Calculated properties

Within r2SCAN on HSE06 geometries, Ge-site Y in alpha-quartz germanium dioxide (charge 0, spin 1/2, about C1 symmetry, nucleus: Ge with 4 O at 1.73 to 1.74 Å, 4.43 Å from the atom with the most spin) (remark: a lower, rearranged state exists; the isotropic part lacks core polarization) is found to have an isotropic ⁷³Ge hyperfine coupling a of 1.04 MHz and an axial ⁷³Ge hyperfine coupling b (A∥ = a + 2b) of -0.02 MHz.
Within PBEsol on HSE06 geometries, a vacancy of Ge next to interstitial H in diamond-cubic Ge in Fd-3m (at the measured lattice, charge 0, spin 1/2, about Cs symmetry, nucleus: Ge with 4 Ge at 2.45 to 2.47 Å, 4.17 Å from the atom with the most spin, mean of 2 alike) (remark: probably depends on the cell's size; sensitive to the k-mesh; rough, as it's sensitive to the k-mesh; the isotropic part lacks core polarization) is found to have an isotropic ⁷³Ge hyperfine coupling a of -6.35 MHz and an axial ⁷³Ge hyperfine coupling b (A∥ = a + 2b) of -1.99 MHz.
Al-site Ca complexed with Al-site Ge in wurtzite aluminum nitride (charge +1, spin 1/2, about C1 symmetry, nucleus: Ge with 4 N at 1.81 to 1.88 Å, part of the defect, 5.25 Å from the atom with the most spin) was studied in HSE06 (remark: the isotropic part lacks core polarization), where its isotropic ⁷³Ge hyperfine coupling a equals -0.30 MHz and its axial ⁷³Ge hyperfine coupling b (A∥ = a + 2b) equals -0.04 MHz.
The Co interstitial in zincblende SiGe in F4̄3m (an ordered alloy, charge +1, spin 1, about Td symmetry, nucleus: Ge with 4 Si at 2.40 to 2.44 Å and 1 Co at 2.81 Å, 2.81 Å from the atom with the most spin, mean of 6 alike) was studied in r2SCAN on HSE06 geometries (remark: the isotropic part lacks core polarization), where its isotropic ⁷³Ge hyperfine coupling a equals -4.37 MHz and its axial ⁷³Ge hyperfine coupling b (A∥ = a + 2b) equals 0.32 MHz.
Ge on Y's site next to a vacancy of O in cubic Y2O3 in Ia-3 (charge 0, spin 1/2, on the Y site with 6 O at a mean 2.28 Å, about C1 symmetry, nucleus: Ge with 2 O at 1.92 Å, part of the defect and with the most spin) was studied in DD-PBE0 on HSE06 geometries (remark: this charge is never the stable one; the isotropic part lacks core polarization), where its isotropic ⁷³Ge hyperfine coupling a equals -219 MHz and its axial ⁷³Ge hyperfine coupling b (A∥ = a + 2b) equals -17.3 MHz.
Ge on Ga's site next to Zn on Ga's site in beta-Ga2O3 in C2/m (charge +1, spin 1/2, on the Ga site with 4 O at a mean 1.84 Å and the Ga site with 4 O at a mean 1.84 Å, about C1 symmetry, nucleus: Ge with 4 O at 1.74 to 1.78 Å, part of the defect, 4.73 Å from the atom with the most spin) was studied in DD-PBE0 on HSE06 geometries (remark: the isotropic part lacks core polarization), where its isotropic ⁷³Ge hyperfine coupling a equals 0.11 MHz and its axial ⁷³Ge hyperfine coupling b (A∥ = a + 2b) equals -0.02 MHz.
Within DD-PBE0 on HSE06 geometries, Al-site Ge complexed with Al-site Zn in alpha-alumina in R3̄c (charge +1, spin 1/2, about C1 symmetry, nucleus: Ge with 6 O at 1.81 to 1.96 Å, part of the defect, 3.22 Å from the atom with the most spin) (remark: the isotropic part lacks core polarization) is found to have an isotropic ⁷³Ge hyperfine coupling a of 1.28 MHz and an axial ⁷³Ge hyperfine coupling b (A∥ = a + 2b) of -0.04 MHz.